DFT results

According to rev-vdW-DF2, an adlayer of CO on Mo(321) (1.11 nm² cell) (remark: the surface itself rearranges; at best metastable in rev-vdW-DF2) has a work function at a coverage of 17.1 per nm² of 6.20 eV and a mean atoms-in-molecules (Bader) net charge per adsorbate at 17.1 per square nanometre of -0.57 e.